r²SCAN+rVV10 with HSE06 band edges run on I-42d SiO2(101) covered by Cmc2_1 Si2N2O(010) finished: conduction band offset ΔEc (positive if lower in the substrate) = 0.497 eV